formula & case & functional & remark & result \\
\hline
SiCl$_{2}$I$_{2}$ adsorbate on the silicon-terminated (112) face of tetragonal-phase WSi$_{2}$ & - & optB88-vdW//rev-vdW-DF2 & the same calculation in rev-vdW-DF2 missed its lab check; an adsorbate has partly split & adsorption energy (negative if bound) -1.78 eV; formation energy (against HCl(g), SiH4(g), HI(g) and H2(g)) -4.73 eV \\
Si2H6 adsorbed on Ir(111) precovered with 3.1 acac per nm² & 1.61 nm² cell, acac: acetylacetonate & rev-vdW-DF2 & this method missed its lab check on clean surfaces; it may split as it lands; the layer has a lower arrangement that the search missed; the search may have missed a lower arrangement of the layer & adsorption energy (negative if bound) -0.31 eV \\
MoCl5 adsorbed on Si-terminated Mo3Si(110) precovered with 5.2 I per nm² & 1.35 nm² cell & rev-vdW-DF2 & this method missed its lab check on clean surfaces; an adsorbed state may be short-lived & adsorption energy (negative if bound) -1.72 eV \\
AlCl3 adsorbed on GaN(0001), with OH on three in four of the top Ga atoms and H2O on the rest & coverage 0.95 per nm², intact & HSE06-D3//r2SCAN+rVV10 & not checked against measurements; the slab has an unscreened polarization field; counts from the monomer, though the vapour can be largely dimers; the surface is metastable, as it has a lower form; a bond of the surface opens & adsorption energy (negative if bound) -3.05 eV \\
atomic O adsorbed on a free sheet of graphene & coverage of 0.77 nm⁻² & r2SCAN+rVV10 & not checked against measurements & adsorption energy (negative if bound) -1.77 eV; adsorption energy (against half a free O2 molecule) 1.06 eV \\
CH2CCCCH2 adsorbed on Sc/Si-terminated ScSi(010) (axes c < a < b) & - & rev-vdW-DF2 & this method missed its lab check & adsorption energy (negative if bound) -3.39 eV; formation energy (against CH4(g) and H2(g)) 5.76 eV \\
InMe3 adsorbed on bare Si(100), with buckled dimers (p(2×2)) & adsorbed as the whole molecule, 0.85 per square nanometre & RPA@PBEsol//r2SCAN+rVV10 & not checked against measurements; at best metastable, as a reacted form is lower in r2SCAN+rVV10 & adsorption energy (negative if bound) -0.50 eV \\
atomic N adsorbed on aminated monoclinic HfO2(001), with 3.8 bridging NH2 and 3.8 bridging OH per nm² & coverage of 0.95 nm⁻² & r2SCAN+rVV10 & not checked against measurements; the surface is metastable, as it has a lower form; at best metastable, as a reacted form is lower in r2SCAN+rVV10; a bond of the surface opens & adsorption energy (negative if bound) -1.57 eV; adsorption energy (against half a free N2 molecule) 3.22 eV \\
tmeda adsorbed on Ni-terminated δ-Ni2Si(100) (axes b < a < c) & tmeda: tetramethylethylenediamine & r2SCAN+rVV10//rev-vdW-DF2 & the same calculation in rev-vdW-DF2 missed its lab check & adsorption energy (negative if bound) -2.81 eV; formation energy (against CH4(g), NH3(g) and H2(g)) 3.67 eV \\
WF6 adsorbed on amorphous SiO2 with 4.1 OH per nm² & coverage 0.69 per nm², intact & r2SCAN+rVV10 & this method missed its lab check; one small patch, and a learned potential made the glass; the surface is metastable, as it has a lower form; at best metastable, as a reacted form is lower in r2SCAN+rVV10 & adsorption energy (negative if bound) -0.57 eV \\
Te(SiMe3)2 adsorbed on bare Cu(111) & adsorbed as the whole molecule, 0.67 per square nanometre & vdW-DF2 & the same calculation in r2SCAN+rVV10 missed its lab check & adsorption energy (negative if bound) -0.90 eV \\
Hf(OMe)4 adsorbed on amorphous Al2O3 with 7.2 OH per nm² & adsorbed as the whole molecule, 0.90 per square nanometre & r2SCAN+rVV10 & not checked against measurements; partly dissociated, with a bond stretched by over 18%; one small patch, and a learned potential made the glass; counts from the monomer, though the vapour can be largely dimers; the surface is metastable, as it has a lower form; a bond of the surface opens & adsorption energy (negative if bound) -2.99 eV \\
SiMe3(NMe2) adsorbed on bare bixbyite In2O3(111) & coverage 0.56 per nm², intact & rev-vdW-DF2//r2SCAN+rVV10 & not checked against measurements & adsorption energy (negative if bound) -1.11 eV \\
H$_{2}$S over fluorinated c-Y$_{2}$O$_{3}$(111) (bixbyite, 3.1 F_br per nm²) & adsorbed as the whole molecule, 0.52 per square nanometre & rev-vdW-DF2//r2SCAN+rVV10 & not checked against measurements; at best metastable, as a reacted form is lower in r2SCAN+rVV10 & adsorption energy (negative if bound) -0.63 eV \\
CH$_{4}$ adsorbate on the clean (110) surface of tungsten & adsorbed as the whole molecule, 0.88 per square nanometre & vdW-DF2 & the same calculation in r2SCAN+rVV10 missed its lab check & adsorption energy (negative if bound) -0.12 eV \\
C$_{2}$H$_{6}$ adsorbed on the clean RuAl(110) surface & adsorbed as the whole molecule, 1.00 per square nanometre & vdW-DF2 & the same calculation in r2SCAN+rVV10 missed its lab check & adsorption energy (negative if bound) -0.26 eV \\
CH$_{2}$F$_{2}$/hydroxylated m-ZrO$_{2}$(-111), bridging OH density 4.5 nm⁻² & adsorbed as the whole molecule, 0.75 per square nanometre & ωB97M-V//r2SCAN+rVV10 & not checked against measurements & adsorption energy (negative if bound) -0.68 eV \\
pyridine adsorbed on β-Si3N4(0001) with 6.0 OH and 6.0 NH per nm² & coverage 0.67 per nm², intact & r2SCAN+rVV10 & not checked against measurements; the surface is metastable, as it has a lower form & adsorption energy (negative if bound) -0.79 eV \\
CH$_{4}$ on amorphous InGaZnO$_{4}$ with 6.9 OH/nm² & adsorbed as the whole molecule, 0.86 per square nanometre & r2SCAN+rVV10 & not checked against measurements; one small patch, and a learned potential made the glass; the surface is metastable, as it has a lower form & adsorption energy (negative if bound) -0.27 eV \\
SiMe3Cl adsorbed on amorphous Si2N2O with 1.7 NH2, 3.4 OH and 3.4 NH per nm² & adsorbed as the whole molecule, 0.85 per square nanometre & RPBE-D3//r2SCAN+rVV10 & not checked against measurements; one small patch, and a learned potential made the glass; the surface is metastable, as it has a lower form & adsorption energy (negative if bound) -0.59 eV \\
AlH3(N(CH3)3) adsorbed on Al-terminated θ-CuAl2(001) precovered with 2.2 acac per nm² & 1.83 nm² cell, acac: acetylacetonate & r2SCAN+rVV10//rev-vdW-DF2 & the same calculation in rev-vdW-DF2 missed its lab check on clean surfaces; the surface itself rearranges; the layer rearranges into a higher form than its reference, and a lower one may exist; the layer has a lower arrangement that the search missed & adsorption energy (negative if bound) -1.58 eV \\
RuO3 adsorbed on Ru(0001) precovered with 15.7 Si per nm² & 1.02 nm² cell & RPBE//rev-vdW-DF2 & the same calculation in rev-vdW-DF2 missed its lab check on clean surfaces; the surface itself rearranges; an adsorbed state may be short-lived; the layer is metastable & adsorption energy (negative if bound) -4.36 eV; change in adsorption energy from the clean surface (positive if weaker) -0.80 eV \\
Al(C$_{2}$H$_{5}$)F$_{2}$ adsorbed on the Al-terminated Al$_{3}$Ti(110) surface & - & optB88-vdW//rev-vdW-DF2 & the same calculation in rev-vdW-DF2 missed its lab check & adsorption energy (negative if bound) -1.95 eV; formation energy (against Al(s), CH4(g), HF(g) and H2(g)) -3.50 eV \\
Ti(NMe2)4 adsorbed on bare Ge(100), with buckled dimers (p(2×2)) & adsorbed as the whole molecule, 0.78 per square nanometre & rev-vdW-DF2//r2SCAN+rVV10 & the same calculation in r2SCAN+rVV10 missed its lab check & adsorption energy (negative if bound) -1.63 eV \\